GGA-PBEsol predicts that TiSi₄C₅ (R3m, no. 160) has an ε(0) of 14.2.